With HSE06 hybrid DFT, we obtain for the vacancy-vacancy pair (V_Si–V_C) in 4H-SiC [P6_3mc, hexagonal] (4H polytype, charge 0, spin 1, on the hexagonal site of Si and the quasi-cubic site of C, about Cs symmetry, nucleus: C with 4 Si at 1.88 to 1.90 Å, 2.98 Å from the atom with the most spin) (remark: the ground state is unsure) a smallest-magnitude principal component of the carbon-13 HFC tensor of 6.26 MHz, a principal ¹³C hyperfine coupling constant of intermediate magnitude of 6.33 MHz, a largest-magnitude principal value of the ¹³C hyperfine tensor of 11.0 MHz and a core spin-polarisation contribution to the ¹³C Fermi contact term of -1.44 MHz.